Formula  System  Functional  Remark  Result
2×1-reconstructed Si(100) slab with both atoms of every dimer singly Cl-terminated  P atom (in C4H11O3P; bonded to 3 O and C) of reacted BuPO3H2 (bonded to the surface, from which Cl came loose), coverage = 0.42/nm2  r2SCAN on r2SCAN+rVV10 geometries  other products may be lower  ground-state Bader charge of P 3.48 e; Bader atomic charge q(P) in the core-hole final state, hole charge counted 2.73 e; screening electrons gained by the adsorbate with the core hole (Bader count, which overstates charge transfer) 0.20
zinc-blende gallium phosphide  indium-for-gallium substitution, charge state 0  r2SCAN  -  mean Bader charge on 4 P atoms at 2.5 Å from the defect centre -0.83 e; mean Bader charge on 12 Ga atoms at 3.9 Å from the defect centre 0.80 e